With hybrid DFT (HSE06), we obtain for Ga1 O5 Sb1 Sr1 (space group No. 2) a calculated least direct gap of 4.17 eV and a calculated band gap with spin-orbit coupling of 4.15 eV.

Calculations on Ba4 Hf1 O6 (space group No. 167) with hybrid DFT (HSE06) yield a calculated least direct gap of 4.51 eV and a calculated band gap with spin-orbit coupling of 4.50 eV.

Calculations on half-Heusler ScAuSn (space group F-43m) with hybrid DFT (HSE06) yield a calculated least direct gap of 1.72 eV.

Calculations on Mg3 N4 Sn1 Sr1 (space group No. 8) with r2SCANh yield a calculated least direct gap of 2.10 eV, a calculated band gap with spin-orbit coupling of 2.08 eV, a density of 4.41 g/cm³ and an energy above competing phases of 36 meV/atom.

With hybrid DFT (HSE06), we obtain for BaPbHf2O6 (space group R3) a calculated least direct gap of 5.22 eV, a density of 9.14 g/cm³ and an energy above competing phases of 21 meV/atom.

Calculations on Fe1 O6 V2 (space group No. 12) with hybrid DFT (HSE06) yield a calculated least direct gap of 2.10 eV, a density of 3.54 g/cm³ and an energy above competing phases of 39 meV/atom.

With hybrid DFT (HSE06), we obtain for Zn4Ta2O9 (space group P-3c1) a calculated least direct gap of 4.87 eV.

Calculations on Ca1 Nb2 O4 (space group No. 57) with hybrid DFT (HSE06) yield a calculated least direct gap of 2.35 eV.

Calculations on monazite-type LaAsO₄ with hybrid DFT (HSE06) yield a calculated least direct gap of 6.47 eV.

With hybrid DFT (HSE06), we obtain for As2 Cu1 Ga3 Se2 (space group No. 115) a calculated least direct gap of 0.94 eV, a density of 5.34 g/cm³ and an energy above competing phases of 10 meV/atom.

Calculations on Au1 Cs1 Se2 Zn1 (space group No. 67) with hybrid DFT (HSE06) yield a calculated least direct gap of 2.81 eV.

With hybrid DFT (HSE06), we obtain for Ca1 Li2 O4 Si1 (space group No. 121) a calculated least direct gap of 7.79 eV.

Calculations on ordered Mg₀.₂Cd₀.₈Te (space group No. 119) with HSEsol yield a calculated least direct gap of 1.80 eV, a calculated band gap with spin-orbit coupling of 1.50 eV, a density of 5.46 g/cm³ and an energy above competing phases of 1 meV/atom.

Calculations on ScCrOTe2 (space group P-1) with hybrid DFT (HSE06) yield a calculated least direct gap of 0.92 eV.

Calculations on B1 Cu2 In1 Se4 (space group No. 82) with hybrid DFT (HSE06) yield a calculated least direct gap of 1.77 eV, a calculated band gap with spin-orbit coupling of 1.68 eV, a density of 5.67 g/cm³ and an energy above competing phases of 24 meV/atom.

Calculations on ordered Cd₀.₅Zn₀.₅GeAs₂ (space group No. 82) with hybrid DFT (HSE06) yield a calculated least direct gap of 0.71 eV and a calculated band gap with spin-orbit coupling of 0.62 eV.